MACE-MPA-0 (machine-learned potential) gives the (110) surface of Co2PtCu2 [Immm] (6.3 Å film) a surface energy γ of 1.53 J/m^2.
DFT (PBEsol) gives Ta2Nb3Au [Cmmm, no. 65] a DOS within ~0.4 eV of E_F of 0.958 states/eV per atom and a mixing energy relative to Nb5Au and Ta5Au in the Cmmm structure of 9.143 meV atom⁻¹.
PET-OMat-S (machine-learned potential) predicts that the (001) face of CoCr2Se4 [C2/m, no. 12] (film thickness 5.4 Å) (remark: doubtful: the cells may differ in a second way, such as a distortion that only some of them made, so their differences needn't come from the stated change) has a surface energy γ of 0.75 J/m^2.
HISS predicts that a neutral Sb vacancy (V_{Sb}) (site 2 of 2) in In5AsSb4 [C2/m, no. 12] (30 atoms/cell) has a DOS within ~0.4 eV of E_F of 0.410 states/eV per atom.
DFT (PBEsol) predicts that Ta3V3RhNi [R3, no. 146] has a longitudinal sound speed in the polycrystalline material of 5.436 km/s, a polycrystalline shear wave velocity of 2.888 km/s and an elastic Debye temperature θ_D of 393.6 K.
DFT (r2SCAN) gives a Sc-on-Sn substitution (Sc_{Sn}) in rutile SnO2 [P42/mnm, no. 136] (site fraction 1/8) a lattice parameter a of 4.778 Å, a lattice constant c of 3.200 Å, an avg. dopant–NN distance (6 neighbors) of 2.098 Å and a volume change per atom of 0.760 %.
HSE12s predicts that a (100)-oriented slab of Ir4Al (~9 Å thick ({310} of the parent cubic lattice), outermost Ir replaced by Cu) has a DOS within ~0.2 eV of E_F of 0.545 states/eV per atom.
hybrid DFT (HSE06) gives a Ge-on-O substitution (Ge_{O}) in LiLa2FeO6 [R-3, no. 148] (site fraction 1/24) (remark: not the ground state; doubtful: two programs disagree under PBEsol) a calculated maximum bandgap in the neighbourhood of the Fermi energy of 1.624 eV.
AM05 predicts that Sb substituting for Se (3-fold site) in Bi2Se3O10 [C2/c] (1 in 6) has a total spin moment per cell of 1 μB and a highest spin moment of any atom of 0.271 μB.
hybrid DFT (HSE06) predicts that SnTe3 [P4/nmm] has a DOS within ~0.2 eV of E_F of 0.390 states/eV per atom.
DFT (PBEsol) predicts that the (010) face of FeBi2HfO6 [P21/c, no. 14] (film thickness 9.0 Å) has an ionization potential (IP) of 4.04 eV.
r2SCAN+rVV10 gives MgVO2 [C2/m, no. 12] a highest spin moment of any atom of 2.264 μB.